RbZnInCl6 (P312)
functional: PBEsol+D3
bulk modulus: 20 GPa